DFT-PBEsol run on NbN [I41md], (110) surface, 7.1 Å film finished: surface energy = 3.09 J/m2
BLYP run on Li2TaNbO6 [R3] finished: calculated widest gap near the Fermi level = 3.526 eV, calculated gap between filled and empty levels = 3.526 eV
DFT-PBEsol run on IrNiSi [#189] finished: formation energy = -0.57 eV/atom
DFT (r2SCAN) run on Au2CuSn3 [#187] finished: calculated band gap = 0.00 eV
SevenNet-0 (machine-learned potential) run on Mn2Al5 [P4/mbm] finished: formation energy = -0.25 eV/atom
DFT-PBEsol run on Ti2CoAuGe2 [#31], (100) face, 5.7 Å film finished: mean distance to the nearest neighbour = 2.444 Å, distance between the film's outermost nuclei = 5.229 Å, shortest distance between two atoms = 2.283 Å
DFT-PBE run on Mg3Zn3S5Se [#156], neutral selenium antisite on the sulfur site (site 5 of 5), 36-atom cell, from the pure elements finished: formation energy = 0.19 eV
PBE+U run on spinel GeFe2O4 finished: calculated band gap = 0.88 eV [measured: optical gap = 2.3 eV (spinel, single crystal, approximate, optical absorption edge)]
HSEsol run on YSc2In2N5 [#12], (100) face, 9.4 Å film finished: calculated band gap = 0.00 eV
LAK run on ordered AlP0.5Sb0.5 [#115] finished: calculated widest gap near the Fermi level = 1.271 eV, calculated gap between filled and empty levels = 1.271 eV
DFT (LDA) run on B2 RuAl, (110) face, 6.3 Å film finished: work function = 4.98 eV
PBEsol+D3 run on ordered Ga0.5Al0.5N [#156], (11-20) face, 9.4 Å film finished: calculated band gap = 2.39 eV
DFT (LDA) run on AgCuSn [#139], (001) face, 12.6 Å film (remark: doubtful: it includes the strain energy of another functional's geometry) finished: surface energy = 0.70 J/m2
MS2 run on ordered GaP0.25As0.75 [#8], (010) face, 8.0 Å film finished: electron affinity = 4.01 eV
hybrid DFT (HSE06) run on GeBi2Te4 [#166], two-dimensional crystal, 1 layer finished: electron affinity = 4.12 eV
DFT-PBE run on HfSiO4 [#141] (remark: doubtful: it includes the strain energy of another functional's geometry) finished: formation energy = -3.20 eV/atom [measured: formation enthalpy = -2050.6 kJ/mol (hafnon (zircon structure), 298 K, drop solution calorimetry)]